DFT results

crystal  symmetry  case  theory  remark  result
(110)-oriented B2 C1 S1 surface  I-42d  7.3 Å thin film  r2SCAN+rVV10  -  surface energy 2.01 J/m²
NiGaF6  R-3  -  PBEsol  -  density of states within about 0.4 eV of the Fermi level 0.360 states/eV per atom; spin polarisation near the Fermi level 76.70 %; largest spin moment on one atom 0.803 μB
WRh3  P63/mmc  Sn substituting for W, 1 in 6  LDA  doubtful: it includes the strain energy of another functional's geometry  substitution energy 0.04 eV
YScN2  I41/amd  (001) surface, 13.9 Å film  SevenNet-0 (machine-learned potential)  -  surface energy 1.04 J/m²
Fr2TeS2  Cmc21  -  r2SCAN+rVV10  doubtful: it includes the strain energy of another functional's geometry  energy of formation -1.01 eV per atom
Al3 Fe8 Nb1  P3m1  -  PBEsol  -  density of states within about 0.4 eV of the Fermi level 1.020 states/eV per atom; spin polarisation near the Fermi level 1.05 %; largest spin moment on one atom 1.515 μB
Cl6 In1 Sb1  P312  neutral interstitial He atom, 24-atom supercell  HSE06+D3(BJ)  -  calculated widest gap near the Fermi level 3.756 eV; calculated gap between filled and empty levels 3.756 eV
Cr2 Mo1  Fd-3m  neutral Mo-site vacancy, molybdenum-rich, 24 atoms/cell  PET-OMat-S (machine-learned potential)  -  defect formation energy 3.43 eV
Mo3 S5 Te3 Zr1  P3m1  neutral Te-on-S antisite defect (site 2 of 5), 36-atom supercell, referenced to the pure elements  r2SCAN  doubtful: it includes the strain energy of another functional's geometry  defect formation energy 0.82 eV
(110)-oriented Cu1 Hf1 Ti1 surface  I4mm  10.7 Å thin film  HSE06  doubtful: it includes the strain energy of another functional's geometry  surface energy 2.13 J/m²
Ga8 S1 Se4 Te3  P1  P on the Se site (site 3 of 4), substitution level 1/8  r2SCAN+D3(BJ)  doubtful  substitution energy 1.44 eV
Ag2 Si2 Y1  I4/mmm  neutral interstitial N atom, 25-atom supercell, referenced to the pure elements  r2SCAN+rVV10+SOC  doubtful: it includes the strain energy of another functional's geometry  defect formation energy 0.47 eV